Formula & Symmetry & System & Functional & Remark & Result \\
\hline
hexagonal CoN & #186 & - & LDA & doubtful: it includes the strain energy of another functional's geometry & energy relative to zinc blende 62.81 meV atom⁻¹ \\
orthorhombic RbScGaF$_{7}$ & #38 & uniaxial [001] strain of +1.2% & r2SCAN & - & mean atomic volume 13.6 Å³/atom \\
Mn3Pt2Fe3 & R-3m & at 4.5 GPa & r2SCAN & not the ground state & DOS near E$_{F}$ (about ±0.2 eV) 0.482 states/eV per atom; spin polarization near the Fermi level -46.18 %; maximum atom-resolved spin moment 3.613 μ_B \\
tetragonal Nb$_{5}$Mo & #123 & - & MACE-MPA-0 (machine-learned potential) & - & elastic stiffness constant C$_{11}$ 310.0 GPa; elastic stiffness constant C$_{12}$ 131.2 GPa; elastic stiffness constant C$_{13}$ 124.2 GPa; elastic stiffness constant C$_{33}$ 297.9 GPa; elastic stiffness constant C$_{44}$ -2.75 GPa \\